Crystal	Symmetry	Case	Method	Remark	Result
AlAs	F-43m	Si on Al's site at the As core of the 30° Shockley partial, Burgers vector 1/6⟨112⟩, line along ⟨110⟩, glide plane (111), core structure: glide set, with its core atoms paired along the line, one defect per 16.1 Å of line	r2SCAN meta-GGA	not checked against measurements; includes the potential of a charged line, which depends on the cell	(+1/-1) transition level above the bulk valence band maximum for the defect at the dislocation core 0.76 eV
amorphous HfO2 with a surface OH density of 6.7 nm⁻²	-	C atom (in C6H17HfN2O; bonded to 3 H and C; one of 2 alike) of the adsorbed product of the step O-Hf(NEtMe)3* + H2O → O-Hf(NEtMe)2(OH)* + HNEtMe (earlier: Hf(NEtMe)4 binds at O-H and loses NEtMe as HNEtMe), coverage 0.84 per nm²	PBEsol ΔSCF on r2SCAN+rVV10 geometries	its lab check passed, but had no case like this; one small patch, and a learned potential made the glass; the product may have lower forms	C 1s core-level binding energy (CLBE, from the surface's pre-adsorption vacuum level, aligned to one measured peak) 289.13 eV
β-silicon nitride	-	Re on the Si site, charge +2, spin 1/2, about Cs symmetry, nucleus: Si with 4 N at 1.71 to 1.79 Å, 3.17 Å from the atom with the most spin	PBEsol on HSE06 geometries	-	net unpaired spin inside the atomic Voronoi polyhedron 0.008 electrons
bilayer of GaSe-type Ga2SeTe (Se-Ga-Ga-Te from the bottom) on GaSe-type Ga2SeTe (Te-Ga-Ga-Se from the bottom) in AbbA AbbA stacking	-	sites lettered from the bottom, anions in capitals	HSE06-D3(BJ) on r2SCAN+rVV10 geometries	not checked against measurements; sensitive to the layer spacing, which this method didn't relax	relative stacking energy (AbbA BccB set to zero) 123.73 meV per unit cell
amorphous In2O3	-	O atom (bonded to 4 In; 3.73 Å from the defect) at an O vacancy (charge +2; the missing O was bonded to 3 In; nearest metals In at 2.3 Å, In at 2.3 Å, In at 2.6 Å, In at 3.0 Å and In at 3.5 Å)	r2SCAN meta-GGA	not checked against measurements; a learned potential made the glass; includes a lasting rearrangement of the glass; without the cell's charged background, about 0.2 eV higher per unit of positive charge; with the core hole its sign may differ	initial-state chemical shift of the O 1s binding energy from its mean in the defect-free film 0.34 eV; O 1s BE shift (initial state only, same atom, defective minus pristine) -0.20 eV
rearranged form of amorphous SiO2 with F	-	one impact of a neutral 25 eV F atom, incident along the normal, on a line that passes 0.56 Å from F 1.4 Å below the top and 0.92 Å from Si 2.3 Å below the top, slab at 0 K, at the moment of the greatest force on the projectile	RPBE on r2SCAN geometries	not checked against measurements; one trajectory, not a mean; a learned potential made the glass	E_pot − E_pot(slab at rest, projectile at ∞) 10.48 eV
amorphous ternary oxide containing gallium and zinc in a mole ratio of 5 to 1	-	O atom (bonded to 3 Ga and 1 Zn; to 2 Ga and 1 Zn without the defect; 2.65 Å from the defect) at an O vacancy (charge 0; the missing O was bonded to 3 Ga; nearest metals Ga at 1.3 Å, Ga at 1.4 Å, Ga at 3.0 Å, Ga at 3.2 Å and Ga at 3.5 Å)	r2SCAN meta-GGA	not checked against measurements; a learned potential made the glass; includes a lasting rearrangement of the glass; with the core hole its sign may differ	initial-state chemical shift of the O 1s binding energy from its mean in the defect-free film 0.49 eV; O 1s BE shift (initial state only, same atom, defective minus pristine) 1.03 eV
Ti2N	P42/mnm	anti-rutile-type structure, in shear on (010) along [001], other stresses relaxed	r2SCAN meta-GGA	-	stored elastic energy under 1.4% shear deformation 1.1 meV/atom; stored elastic energy under 3.5% shear deformation 7.2 meV/atom; stored elastic energy under 7% shear deformation 28.5 meV/atom; stored elastic energy under 10.5% shear deformation 62.9 meV/atom; stored elastic energy under 14% shear deformation 109.4 meV/atom; stored elastic energy under 17.5% shear deformation 165.6 meV/atom
formation of Ti5Si3(s) + 10 C6H6(g) + 6 SiHI3(g) + 6 H2(g) from 5 Ti(C6H6)2(g) + 9 SiH2I2(g)	-	-	optB88-vdW//rev-vdW-DF2	this method missed its lab check, putting depositions too far uphill	reaction energy without zero-point or thermal corrections -6.18 eV; reaction free energy at 200 °C with each gas at 1 bar -10.59 eV; reaction free energy at 300 °C with each gas at 1 bar -11.49 eV; reaction free energy at 400 °C with each gas at 1 bar -12.39 eV
amorphous phase of In-Ga-Zn-O with 2:1:3 cation stoichiometry	-	In atom (bonded to 6 O; 3.61 Å from the defect) at an O vacancy (charge +2; the missing O was bonded to 1 In, 1 Ga and 2 Zn; nearest metals Zn at 2.2 Å, Ga at 2.3 Å, Zn at 2.4 Å, In at 2.6 Å and Zn at 3.4 Å)	r2SCAN meta-GGA	such values missed their lab check, which had only other elements; a learned potential made the glass	¹¹⁵In NMR quadrupolar coupling parameter C_Q -245 MHz; asymmetry parameter of the nuclear quadrupole interaction 0.04
aqueous oxidation of the Ge-Ge bond of GeH3-GeH3 (a cluster model of germanium) by H2O2 with HCl	-	3 further explicit waters, etchant at 1 mol/L, its parts already together, one-step oxidation	r2SCAN-D4/SMD//B3LYP-D4	this method missed its lab check	complexation free energy at 25 °C (reactant complex minus separated reactants) 26.2 kJ mol⁻¹; ΔG‡ (separated-reactant reference), 2 Ge-O bonds form while Ge-Ge and O-O break and H transfers, 25 °C 99.0 kJ mol⁻¹; ΔG(separated reactants → product complex) at 25 °C -333.8 kJ mol⁻¹
3C-silicon carbide	F-43m, no. 216	C-on-Si antisite defect next to a H interstitial defect, 3C polytype, charge 0, spin 1/2, about C3v symmetry, nucleus: C with 1 C at 1.57 Å and 3 Si at 1.90 to 1.95 Å, 1.57 Å from the atom with the most spin, mean of 3 alike	HSE06 hybrid DFT	-	A(¹³C) principal value (smallest in magnitude) -10.1 MHz; intermediate-magnitude principal value of the ¹³C hyperfine tensor -14.5 MHz; largest-magnitude principal value of the ¹³C hyperfine tensor -16.0 MHz; part of the ¹³C hyperfine constant a_iso due to core-electron spin polarization 0.86 MHz
dimerized Ge(100)-(2×1) with one terminal Ge-H bond per dimer atom	-	etch step (*Ge)GeF3 → *GeF + GeF2(g) (GeF2 leaving; once the site has reacted with 2 HF), 1.28 nm² cell	HSE06-D3(BJ)//r2SCAN+rVV10 with a ωB97M-V cluster correction	r2SCAN+rVV10 missed its lab check on desorption; may include the relief of strain in an etched pit	ΔE_r (final state: separated products) 1.00 eV
amorphous HfF4	-	ligand transfer F* + CCl4 → Cl* + CFCl3, which hands Cl to a top Hf atom (originally bonded to 6 F), 1.39 nm² cell	HSE06-D3(BJ)//r2SCAN+rVV10	not checked against measurements; one site of one small amorphous model	ΔE_ads before reaction (negative if bound) -0.45 eV; energy change of reaction, separated reactants to products after desorption -0.08 eV; energy of the adsorbed products relative to the separated reactants, before desorption -0.22 eV; E_des(product) 0.14 eV
amorphous ternary oxide containing indium and gallium in a mole ratio of 1 to 2	-	Ga atom (neighbours O at 1.82, 1.86 and 1.92 Å; H at 1.57 Å; nearest metal Ga at 3.06 Å; 1.57 Å from the defect) at an O vacancy holding one H (charge -1; as H on metal; the missing O was bonded to 1 In and 2 Ga; nearest metals Ga at 1.8 Å, In at 2.1 Å, Ga at 2.4 Å, In at 3.0 Å and Ga at 3.6 Å)	HSE06 on r2SCAN geometries	such values missed their lab check; a learned potential made the glass; it may ionize in a larger cell; metals trap two of the electrons, and in HSE06 such forms are almost never as stable as charge +1	NQCC C_Q for Ga-71 21.5 MHz; asymmetry parameter of the nuclear quadrupole interaction 0.42
clean β-Ga2O3(010)	-	ordered monolayer of the sulfonic acid C4H10O3S (R-SO3H → RSO3* + H*, R = butyl, H* on a surface anion), 1.46 molecules per nm², 1 per cell	rev-vdW-DF2	-	gauche defect count of the molecular tails 0 per cell; number of adsorbate–surface bonds averaged over the molecules 2 per molecule; average adsorbate–substrate bond length d(O–Ga) 1.94 angstrom